{"formula": "Cu2 Ge1 V1", "sg": "I4/mmm", "case": "-2% uniaxial strain along [110]", "xc": "SevenNet-0 (machine-learned potential)", "energy relative to the unstrained structure [meV/atom]": 3.866, "applied uniaxial stress (σ > 0 for tension) [GPa]": -5.111}